crystal; symmetry; case; functional; remark; isotropic ⁹¹Zr hyperfine coupling a [MHz]
monoclinic ZrO₂; -; Ge_Zr–N_O center, charge 0, spin 1/2, on the O site with 3 Zr at a mean 2.09 Å, about C1 symmetry, nucleus: Zr with 6 O at 2.05 to 2.31 Å and 1 N at 2.25 Å, 2.25 Å from the atom with the most spin; PBEsol on HSE06 geometries; "this charge is never the stable one; the isotropic part is numerically unsure by about 3 MHz; the isotropic part lacks core polarization"; 12.1
Hf1 O4 Zr1; Pc, monoclinic; Si_Hf–V_O center, polar orthorhombic phase, Hf and Zr in alternate (001) planes, charge +1, spin 1/2, on the O site with 2 Hf and 2 Zr at a mean 2.19 Å, about C1 symmetry, nucleus: Zr with 6 O at 2.04 to 2.26 Å, 3.49 Å from the atom with the most spin; DFT-HSE06; "hardly checked against measurements for such a metal; this charge is never the stable one; much of the isotropic part may be the PAW potential's error; the isotropic part is numerically unsure by about 3 MHz; the orbital term is left out, and may be large; the isotropic part lacks core polarization"; -54.2